Within r²SCAN, the magnesium zinc sulfide MgZn3S4 (space group P-43m) is found to have a formation energy referenced to the F-43m phases of ZnS and MgS of 10.71 meV per atom.